Simulation summary

Compound, Space group, Case, experiment, Method, Result
AlBiO3, #12, -, -, r2SCAN+D3(BJ), V/N 12.0 A^3/atom
hexagonal-diamond Ge, -, under +1.5% shear between [0001] and [11-20], -, r²SCAN, lowest optical phonon frequency at Γ (imaginary shown as negative) 58.47 1/cm
GdLiO2, #166, -, -, GGA-PBEsol, ΔHf -2.81 eV per atom
MnTe2, #164, -, MnTe2 (Pa-3): density = 6.15 g/cm³ (from lattice constant), rVV10, volumetric mass density 6.408 g/cm3; average nearest-neighbour interatomic distance 2.726 Å; a 3.923 Å; cell length c 6.029 Å; average distance from the Mn site to its 6 nearest neighbors 2.726 Å